Simulation summary

When an O-on-N substitution paired with an O-on-N substitution in beta-Si<sub>3</sub>N<sub>4</sub> in P6<sub>3</sub>/m (charge 0, C1 symmetry, local vibrational mode: the only one, an asymmetric Si-O-Si stretch) is calculated with RPBE at r²SCAN's lattice (remark: the structure may be metastable in r2SCAN; may lie within the host's longitudinal optical band), the harmonic vibrational frequency is 1139 cm⁻¹. We ran r²SCAN+rVV10 on the band of the bend of OH bonded to Si (the 2nd highest in wavenumber of 3 such; one mode per cell) at the reacting site after the step O-H* + SiMe2(NMe2)2 → O-SiMe(NMe2)2* + CH4 on α-cristobalite SiO2(101) with 4.9 single silanols per nm² (1.6 nm² cell) (remark: such values missed their lab check in r2SCAN+rVV10; the product may have lower forms) and found that its harmonic frequency is 1030 cm⁻¹ and its harmonic frequency with H replaced by D is 787 cm⁻¹. We ran rev-vdW-DF2 on the band of the N-H stretch of hydrogen-bonded NH bonded to three Al (one mode per cell) at the reacting site after the step N-H* + MoO2Cl2 → N-MoO2Cl* + HCl on AlN(10-10), with one NH2 on each top Al and one H on each top N (0.9 nm² cell) (remark: the product may have lower forms) and found that its harmonic frequency is 3088 cm⁻¹. When a Nb-on-Hf substitution paired with N in an interstitial position in monoclinic HfO<sub>2</sub> in P2<sub>1</sub>/c (charge +4, C1 symmetry, local vibrational mode: the highest of 2) is calculated with DFT (r2SCAN) (remark: its lab check passed, but had no case like this), the harmonic vibrational frequency is 1009 cm⁻¹ and the localised-mode wavenumber in the harmonic approximation for ¹⁵N rather than ¹⁴N on the defect's N site is 985 cm⁻¹. When gaseous OsO2 (name: osmium dioxide) is calculated with ωB97X-D3(BJ), the harmonic vibrational frequency of mode 1 of 3 (ascending order) is 227 cm⁻¹, the harmonic vibrational frequency of mode 2 of 3 (ascending order) is 1017 cm⁻¹ and the harmonic vibrational frequency of mode 3 of 3 (ascending order) is 1085 cm⁻¹. When the band of the bend of GeH bonded to two Ge (the higher in wavenumber of 2 such; one mode per cell) at the reacting site after the step GeH3* → GeH* + H2(g) (at the two atoms of one dimer (Ge-GeH3 and Ge-H)) on otherwise H-terminated Ge(001)-2×1 (2.6 nm² cell) is calculated with rev-vdW-DF2 (remark: the product may have lower forms), the harmonic frequency is 594 cm⁻¹. We ran HSE06 at r²SCAN's lattice on O in an interstitial position in diamond cubic Si in Fd-3m (charge 0, C2 symmetry, local vibrational mode: the highest of 2, an asymmetric Si-O-Si stretch) and found that its harmonic frequency calculated in the 64-atom host supercell with one k-point is 1148 cm⁻¹. We ran rev-vdW-DF2 on the band of the bend of OH bonded to two Al (one mode per cell) at the reacting site after the step O-H* + SiH3(NSi2H6) → O-SiH3* + disilazane on hydroxylated α-Al<sub>2</sub>O<sub>3</sub>(0001) (15.3 bridging OH/nm²) (1.4 nm² cell) (remark: such values missed their lab check in r2SCAN+rVV10; the product may have lower forms) and found that its harmonic frequency is 860 cm⁻¹. We ran r²SCAN+rVV10 on the band of the Zn-O stretch of OH bonded to Zn (mixed with the torsion of OH bonded to Zn; 4 modes per cell) on OH-covered wurtzite ZnO(10-10) with 3.0 terminal OH nm⁻², 3.0 bridging OH nm⁻² and 3.0 H<sub>2</sub>O nm⁻² (1.3 nm² cell) (remark: such values missed their lab check in r2SCAN+rVV10) and found that its harmonic vibrational frequency (intensity-weighted average) is 482 cm⁻¹ and its harmonic frequency with H replaced by D is 465 cm⁻¹. When the band of the antisymmetric Si-H stretch of SiH3 bonded to Si (one mode per cell) at the reacting site after the step SiH4(g) → SiH3* + H* (at an atom of a step's edge and the lower terrace's nearest (bare Si and bare C); with very narrow terraces) on otherwise H-covered 4H-SiC(000-1) with bilayer steps (2.6 nm² cell) is calculated with DFT-PBEsol (remark: the product may have lower forms), the harmonic frequency is 2131 cm⁻¹. When a Se-site vacancy paired with H in an interstitial position in 2H-WSe<sub>2</sub> (2H polytype, at the measured lattice, charge +1, C3v symmetry, local vibrational mode: the highest of 2) is calculated with DFT (r2SCAN), the harmonic vibrational frequency is 1044 cm⁻¹ and the wavenumber ν̃ in the harmonic approximation for ²H on the defect's H site is 740 cm⁻¹. When H in an interstitial position in 2H-MoS<sub>2</sub> (2H polytype, at the measured lattice, charge -1, Cs symmetry, local vibrational mode: the 2nd highest of 3, a bend or wag of H across its bond to S) is calculated with DFT (r2SCAN), the harmonic vibrational frequency is 774 cm⁻¹, the wavenumber ν̃ in the harmonic approximation for ²H on the defect's H site is 555 cm⁻¹ and the harmonic wavenumber ω for ³⁴S labelling of a single ³²S site at a distance of 1.43 Å from the defect H atom is 773 cm⁻¹. When a gain peak (mostly the antisymmetric C-H stretch of CH3 bonded to N; the higher in wavenumber of 2 such) in the infrared difference spectrum (after less before, reacting groups only, field normal to the surface, 20 cm-1 line width) of the step Hf(NMe2)4 → Hf(NMe2)3* + NMe2* on adsorbate-free Ru(0001) (1.0 nm² cell) is calculated with r²SCAN+rVV10 (remark: such values missed their lab check in r2SCAN+rVV10; the product may have lower forms), the harmonic frequency is 3041 cm⁻¹. We ran HSE06 at r²SCAN's lattice on interstitial O in bixbyite In2O3 in Ia-3 (charge +2, C1 symmetry, local vibrational mode: the 2nd highest of 2, an asymmetric O-O-O stretch) (remark: its lab check passed, but had no case like this) and found that its harmonic vibrational frequency is 932 cm⁻¹.